Simulation summary

formula	case	theory	N effective coordination number	mean bond length of nitrogen atoms [Å]
lithium- and tantalum-codoped wurtzite AlN, with 16.7% and 16.7% of cation sites occupied, respectively	fully relaxed, single Al32Li8Ta8N48 SQS	r2SCAN+rVV10	3.8	1.921
B1-phase Al0.67Sc0.33N with Gd occupying 8.33% of cation sites	fully relaxed, single Al28Sc16Gd4N48 SQS	r2SCAN+rVV10	5.5	2.124
layered hexagonal Al0.67Sc0.33N alloyed with Ga (16.7% of the cation sublattice), flat layers imposed	wz (0001) in-plane lattice, ε∥ = +2%, 1 SQS, Al24Sc16Ga8N48	r2SCAN+rVV10	3.9	1.962
B1-phase Al0.67Sc0.33N with Gd occupying 12.5% of cation sites	fully relaxed, single Al26Sc16Gd6N48 SQS	r2SCAN+rVV10	5.1	2.121
rock salt AlN with Zn on 33.3% of the cation sites and Ta on 16.7% of the cation sites	stress-free, one quasi-random Al24Zn16Ta8N48 cell	r2SCAN+rVV10	5.5	2.085
hexagonal wurtzite Al0.75Sc0.25N having Be on 18.8% of its cation sites and compensating vacancies on 6.25% of its N sites	fully relaxed, single Al27Sc12Be9N45 SQS	r2SCAN+rVV10	3.5	1.872
Mg/Ta co-doped zinc-blende AlN (8.33% Mg and 4.17% Ta, as fractions of cation sites)	fully relaxed, single Al42Mg4Ta2N48 SQS	r2SCAN+rVV10	3.9	1.903
wurtzite GaN with Ca on 12.5% of the cation sites and Sn on 12.5% of the cation sites	stress-free, one quasi-random Ga36Ca6Sn6N48 cell	r2SCAN+rVV10	3.7	1.980
cubic rocksalt (B1) GaN with zinc and zirconium substituting 8.33% and 8.33% of the cations, respectively	fully relaxed, single Ga40Zn4Zr4N48 SQS	r2SCAN+rVV10	5.9	2.125
calcium- and titanium-codoped wurtzite AlN, with 8.33% and 8.33% of cation sites occupied, respectively	(0001) layer biaxially strained by 0%, one Al40Ca4Ti4N48 quasirandom cell, no configurational averaging	r2SCAN+rVV10	3.7	1.905
wurtzite Al0.75Sc0.25N with 12.5% Y on the cation sublattice	fully relaxed, single Al30Sc12Y6N48 SQS	r2SCAN+rVV10	3.6	1.962
Be-doped zincblende Al0.67Sc0.33N (18.8% cation substitution) with charge-compensating vacancies on 6.25% of the N sites	fully relaxed, single Al23Sc16Be9N45 SQS	r2SCAN+rVV10	3.4	1.872
strontium- and zirconium-codoped wurtzite AlN, with 8.33% and 8.33% of cation sites occupied, respectively	fully relaxed, single Al40Sr4Zr4N48 SQS	r2SCAN+rVV10	3.6	1.920
polar orthorhombic ZrO2 (space group Pca2_1) with 6.25% of the cations replaced by Ta and 3.12% of the anions replaced by N	fully relaxed, single Zr30Ta2O62N2 SQS	r2SCAN+rVV10	3.5	2.107
wurtzite AlN with Mg on 12.5% of the cation sites and Zr on 12.5% of the cation sites, with the dopants confined to every second basal plane	stress-free, Al36Mg6Zr6N48 cell	r2SCAN+rVV10	3.9	1.931
layered hexagonal phase of AlN containing zinc at 8.33% and silicon at 8.33% of the cation sites, constrained to stay flat	wz (0001) in-plane lattice, ε∥ = 0%, 1 SQS, Al40Zn4Si4N48	r2SCAN+rVV10	3.4	1.814